Simulation summary

At the r²SCAN level, orthorhombic Ag$_5$PS$_4$Cl$_2$ [Amm2] shows a second-order elastic constant C$_{11}$ of 73.6 GPa, a second-order elastic constant C$_{12}$ of 40.8 GPa, a second-order elastic constant C$_{13}$ of 40.9 GPa, a second-order elastic constant C$_{22}$ of 84.7 GPa, a second-order elastic constant C$_{23}$ of 43.9 GPa and a second-order elastic constant C$_{33}$ of 51.6 GPa.